Computed values

Crystal	Case	Theory	Remark	Formation energy of the most stable site plus percolation barrier for migration, charge +1 [eV]
interstitial hydrogen in low-density amorphous InGaZnO4 (5.53 g/cm³)	structure 3, 168 atoms per cell, E_F = E_C, μ = ½E(H2)	HSE06 (relaxed in HSE06)	a learned potential made the glass; the activation energy is too high, to judge by measurements	0.36